Computed values

Compound; Space group; Case; Method; Remark; Surface energy [J/m2]; experiment
Pb4SnSe5; R-3m; (11-20) surface, 4.4 Å film; DFT-PBE; -; 0.17; -
(11-20)-oriented B2NP surface; R3m; 8.7-Å-thick slab; DFT-PBEsol; -; 0.62; -
Ga3P2Sb; Imm2; (010) surface, 18.2 Å film; MACE-MPA-0+D3(BJ) (machine-learned potential); -; 1.01; -
YTe (yttrium monotelluride); P63/mmc; (11-20) face, 4.2-Å-thick slab; DFT-PBE; -; 0.49; -
BaPb3; R-3m; (0001) surface, 14.3 Å film; PET-OMAD-S (machine-learned potential); -; 0.34; -
(11-20)-oriented ordered ZnSe0.5Te0.5 surface; P3m1; 4.2-Å-thick slab; PBE+D3(BJ); doubtful: it includes the strain energy of another functional's geometry; 0.36; -
Bi2O2Se (bismuth oxyselenide); I4/mmm; (100) face, 5.8-Å-thick slab; DFT-PBE; -; 0.75; -
CdTe (cadmium(II) telluride); -; (110) face, 7.0-Å-thick slab; DFT (LDA); doubtful: it includes the strain energy of another functional's geometry; 0.35; -
(010)-oriented Al2InGa2P3As2 surface; Cm; 4.0-Å-thick slab; SevenNet-0 (machine-learned potential); -; 0.51; -
GaSe (gallium monoselenide); P63/mmc; (11-20) face, 7.7-Å-thick slab; PET-OMat-S (machine-learned potential); -; -0.06; -
(10-11)-oriented Ba2P surface; R-3m; 7.8-Å-thick slab; WC; doubtful: it includes the strain energy of another functional's geometry; 0.39; -
(110)-oriented ordered Mg0.5Zn0.5O surface; P4/mmm; 6.4-Å-thick slab; revPBE; -; 0.82; -
(111)-oriented Pt3Au surface; Pm-3m; 11.6-Å-thick slab; EAM (force field); -; 1.69; -
(110)-oriented VCoSi surface; F-43m; 5.7-Å-thick slab; DFT (LDA); doubtful: it includes the strain energy of another functional's geometry; 3.17; -
(010)-oriented ScZrGa2Ge2 surface; Amm2; 7.7-Å-thick slab; PET-OMAD-S (machine-learned potential); -; 1.34; -
Ga2AsP; Cm; (010) surface, 11.7 Å film; DFT-PBEsol; -; 0.69; -
Y2Sc2InN5; I4/mmm; (110) surface, 9.5 Å film; SevenNet-0 (machine-learned potential); -; 0.82; -
Ba2AgSb; Fm-3m; (110) surface, 11.8 Å film; PBE+D3(BJ); -; 0.74; -
(100)-oriented ZrMoTe8 surface; P422; 6.6-Å-thick slab; DFT-PBE; -; 0.13; -
Au (gold); -; (001) face, 6.2-Å-thick slab; CHGNet 0.3.0 (machine-learned potential); -; 0.43; Au (Fm-3m): mean surface energy 1.41 J/m² (near melting point)
(11-20)-oriented CsCd4P3 surface; R-3m; 10.9-Å-thick slab; DFT-PBEsol; -; 0.45; -
(110)-oriented NaLiAl2Se4 surface; C2221; 13.2-Å-thick slab; PBEsol+D3; doubtful: it includes the strain energy of another functional's geometry; 0.48; -
(010)-oriented ordered In0.6Ga0.4As surface; Cm; 8.5-Å-thick slab; PET-OMAD-S (machine-learned potential); -; 0.54; -
(001)-oriented Al2Cu surface; P2/m; 13.1-Å-thick slab; EAM (force field); -; 1.26; -
Cs2TiPCl; P-6m2; (11-20) surface, 8.5 Å film; SevenNet-0 (machine-learned potential); -; -0.17; -
Li2MnO2; P-3m1; (0001) surface, 5.2 Å film; PBEsol+U; doubtful: it includes the strain energy of another functional's geometry; 0.59; -
(010)-oriented Pb3Sn2S5 surface; C2/m; 11.7-Å-thick slab; PET-OMat-S (machine-learned potential); -; 0.07; -
(11-20)-oriented WC-type tantalum(III) nitride surface; -; 4.4-Å-thick slab; optB86b-vdW; doubtful: it includes the strain energy of another functional's geometry; 3.65; -
(010)-oriented fergusonite lanthanum orthoniobate surface; -; 17.1-Å-thick slab; DFT-PBE; doubtful: it includes the strain energy of another functional's geometry; 0.88; -
(100)-oriented WPt3 surface; I4/mmm; 5.9-Å-thick slab; DFT-PBE; -; 2.38; -
(010)-oriented monoclinic KO3Cl surface; -; 14.0-Å-thick slab; PET-MAD-S 1.6 (machine-learned potential); -; 0.24; -
(0001)-oriented α-aluminum(III) oxide surface; -; 4.4-Å-thick slab; DFT-PBEsol; doubtful: it includes the strain energy of another functional's geometry; 2.09; Al2O3 (R-3c): mean surface energy 1 J/m² (from equilibrium with liquid nickel, sessile drop)